## CaYPd4Au2 in I4/mmm
r2SCAN results
r2SCAN square-wire resistivity ρ (w = 8 nm, T = 300 K): 21.0 μΩ·cm

## tetragonal AgMg2Li in P4/mmm, no. 123
r2SCAN results
r2SCAN square-wire resistivity ρ (w = 8 nm, T = 300 K): 14.8 μΩ·cm

## hexagonal AlB2 in P6/mmm, no. 191
r2SCAN results
r2SCAN square-wire resistivity ρ (w = 8 nm, T = 300 K): 12.5 μΩ·cm

## rhombohedral Lu2PS in R-3m, no. 166
r2SCAN results
r2SCAN square-wire resistivity ρ (w = 8 nm, T = 300 K): 32.3 μΩ·cm

## half-Heusler AgMgSb
r2SCAN results
r2SCAN square-wire resistivity ρ (w = 8 nm, T = 300 K): 82.3 μΩ·cm

## Sc2NH2 in P-3m1
r2SCAN results
r2SCAN square-wire resistivity ρ (w = 8 nm, T = 300 K): 38.2 μΩ·cm

## C16 NiZr2
r2SCAN results
r2SCAN square-wire resistivity ρ (w = 8 nm, T = 300 K): 92.3 μΩ·cm

## trigonal Be2TiB2 in P-3m1, no. 164
r2SCAN results
r2SCAN square-wire resistivity ρ (w = 8 nm, T = 300 K): 18.5 μΩ·cm

## cubic InY3Br3 in Pm-3m, no. 221
r2SCAN results
r2SCAN square-wire resistivity ρ (w = 8 nm, T = 300 K): 92.8 μΩ·cm

## cubic TlLa3N in Pm-3m, no. 221
r2SCAN results
r2SCAN square-wire resistivity ρ (w = 8 nm, T = 300 K): 58.8 μΩ·cm

## tetragonal CoYbSi3 in I4mm, no. 107
r2SCAN results
r2SCAN square-wire resistivity ρ (w = 8 nm, T = 300 K): 34.8 μΩ·cm

## orthorhombic Be3Zr2Si in Pmmn, no. 59
r2SCAN results
r2SCAN square-wire resistivity ρ (w = 8 nm, T = 300 K): 40.5 μΩ·cm

## hexagonal SnHgYb in P63mc, no. 186
r2SCAN results
r2SCAN square-wire resistivity ρ (w = 8 nm, T = 300 K): 75.0 μΩ·cm

## orthorhombic Ti3N2H in Immm, no. 71
r2SCAN results
r2SCAN square-wire resistivity ρ (w = 8 nm, T = 300 K): 18.8 μΩ·cm

## tetragonal In2MgLi in P4/mmm, no. 123
r2SCAN results
r2SCAN square-wire resistivity ρ (w = 8 nm, T = 300 K): 18.2 μΩ·cm

## SrCu2 in P6/mmm
r2SCAN results
r2SCAN square-wire resistivity ρ (w = 8 nm, T = 300 K): 16.8 μΩ·cm